Calculated properties

PBEsol predicts that P substituting for O (site 1 of 3) in a sheet of MoO3 (8.33% P) has a geometric thickness (center to center of the outermost atoms) of 6.713 Å, a ⟨d_NN⟩ at the dopant site of 2.218 Å and a ΔA_atom/A_atom of 0.723 %.
LDA predicts that the (100) facet of Ga1 Mn1 Sn1 (space group P4/nmm, tetragonal) (film thickness 8.1 Å) has a mean nearest-neighbour distance of 2.508 Å, a distance between the top and bottom atomic planes of the slab of 6.563 Å and a minimum interatomic distance of 2.413 Å.
HSE06 predicts that a neutral S-on-Zr antisite (S_{Zr}) in a sheet of zirconium disulfide (ZrS₂) (with -0.75% equibiaxial in-plane strain applied to a 36-atom cell) (remark: doubtful) has an E_vac − E_CBM of 5.0 eV.
PBEsol gives Ge5 Si3 (space group P4̄3m, cubic) a θ_D from elastic constants of 423.5 K.
PBEsol predicts that a neutral Al-on-Ga antisite in GaAl3N2As2 (space group R3m) (32-atom cell) has an average DOS within approximately ±0.4 eV of the Fermi level of 0.163 states/eV per atom.
PBE+D3(BJ) predicts that a neutral missing Se atom (v_{Se}) in S1 Se1 Sn1 (space group P6₃mc, hexagonal) (24-atom supercell, +1.6% in-plane biaxial strain, (0001)-oriented in the ordered crystal's frame) has a theoretical energy of the lowest unoccupied state relative to the highest occupied state of 0.191 eV.
r²SCAN predicts that fcc gold has an average DOS within approximately ±0.4 eV of the Fermi level of 0.296 states/eV per atom.
HSE06 predicts that the (112̄0) facet of Mg2 S1 Se1 (space group P3m1, trigonal) (film thickness 4.1 Å) has an ionization potential of 6.8 eV.
MACE-MPA-0 (machine-learned potential) gives neutral O in an interstitial position (Oᵢ) in beta-silicon nitride (28-site supercell, μ_N at the N-rich limit) an E_f of 2.1 eV.
LDA predicts that a neutral missing Ba atom (v_{Ba}) in cubic barium titanate (pure-element reservoirs, 40-atom supercell) has an E_f of 9.5 eV.
AM05 gives the (100) facet of Ge1 Ni2 Si1 (space group Pmn2₁, orthorhombic) (film thickness 6.8 Å) an E_vac − E_F of 4.4 eV.
LAK gives cotunnite-type lead fluoride (remark: doubtful: it includes the strain energy of another functional's geometry) an enthalpy of formation of -2.8 eV atom⁻¹. In experiments on PbF2 (Pnma), the formation enthalpy is -664 kJ/mol (orthorhombic).